Simulation summary

compound; functional; remark; relative energy of substitutional F, referenced to the most stable F state there [eV]; relative energy of interstitial F, referenced to the most stable F state there [eV]
F diffusion along the Σ11 (113)[1-10] symmetric tilt grain boundary in bcc W; DFT (PBEsol); the same calculation in r2SCAN missed its lab check; 0.88; 0.00